DFT results

Hf3CBi [Cmcm] was studied in DFT-r2SCAN, where its electronic density of states at the Fermi level N(EF) equals 0.41 per eV per atom.

TiTa2Nb6 [C2/m] was studied in DFT-r2SCAN, where its R at λ = 450 nm equals 53 %, its R at λ = 550 nm equals 49 %, its R at λ = 633 nm equals 55 % and its R at λ = 650 nm equals 58 %.